LaPtSb (space group F-43m) / DFT-r2SCAN / volume 27 Å³ per atom
(10-10) GeSi3O surface (space group P3, trigonal) / DFT-r2SCAN (remark: may be polar) / surface energy 1.4 J/m²
(11-21) Mg16TeSe12S3 surface (space group P63/mmc, hexagonal) / DFT-r2SCAN / surface energy 0.6 J/m²
SnIrTiLi (space group F-43m, cubic) / r2SCAN+rVV10 / bulk modulus 160 GPa
Ga4Zn11HgS16Cl4 (space group P-4, tetragonal) / r2SCAN+rVV10 / volume 21 Å³ per atom
Be2Ir2Ca (space group C2/m, monoclinic) / DFT-r2SCAN / volume 15 Å³ per atom
wollastonite-1A (calcium metasilicate) / DFT-r2SCAN / mean surface energy of the equilibrium shape 1.12 J/m² / share of the equilibrium shape on its main form of face 38 % / flatness of the equilibrium shape 1.54 / elongation of the equilibrium shape 1.04 / sphericity of the equilibrium shape 0.87 / formation energy of a 5 nm particle -3.150 eV per atom
Cs4Rb2MgV2PoO8 (space group I-4) / an optimally tuned hybrid with spin-orbit coupling / calculated band gap 3.2 eV
Zn2Be3Ir4 (space group I4/mmm, tetragonal) / DFT-r2SCAN / density 14.50 g/cm³ / energy above competing phases 56 meV/atom / cohesive energy 5.19 eV/atom / states at Fermi level 0.55 per eV per atom
As2S9 (space group R-3c, rhombohedral) / r2SCAN+rVV10 / density 2.30 g/cm³ / cohesive energy 3.09 eV/atom
Co3WN4 (space group I-42m) / DFT-r2SCAN / bulk modulus 131 GPa
Ga2Nd2SrO7 (space group P42/mnm, tetragonal) / DFT-r2SCAN (remark: 4f levels left out) / calculated band gap 4.5 eV
Ti3GaKO8 (space group P2/m, monoclinic) / DFT-HSE06 / calculated least direct gap 4.29 eV
ordered AlAs0.25P0.75 (space group P63mc, hexagonal) / DFT-r2SCAN / formation energy -0.7 eV per atom
(001) Hf2Ba3K2O5ClF5 surface (space group P4/nmm, tetragonal), against: CdTe / HSE06, as a correction to r2SCAN+rVV10 / ionisation energy by HSE06 5.88 eV / electron affinity by HSE06 0.76 eV
Er3TbBr6 (space group P2/m, monoclinic) / r2SCAN+rVV10 / mean surface energy of the equilibrium shape 0.17 J/m² / share of the equilibrium shape on its main form of face 39 % / flatness of the equilibrium shape 1.07 / elongation of the equilibrium shape 5.64 / sphericity of the equilibrium shape 0.67 / formation energy of a 5 nm particle -1.648 eV per atom